First-principles data

Q: What does r2SCAN+D4 give for a (110) slab of SrCO₃ [Ama2] (slab thickness = 10.7 Å)?
A: The ionisation energy is 5.92 eV.

Q: What does r²SCAN give for neutral Co on the Zr site (Co(Zr)) in Hf₃ZrCo₄ [R3̄m] (32-atom supercell, elemental reference states)?
A: The energy of formation is 1.39 eV.